DFT results

PET-OMat-S (machine-learned potential) predicts that SnSi₁₁ [C2, No. 5] has an elastic Debye temperature of 529.5 K.
PBE predicts that VNbC2 [P4/mmm] has an elastic Debye temperature of 829.0 K.